S substituting for Cu at the Σ5 (310)[001] symmetric tilt grain boundary in θ-CuAl2, one solute atom per 0.91 nm² / DFT (PBEsol) (remark: not checked against measurements; the solute relaxes over 1 Å off that site) / segregation energy from its most stable form, off the lattice sites beside an empty Cu site, in bulk CuAl2 (negative if bound) (most stable site): -0.95 eV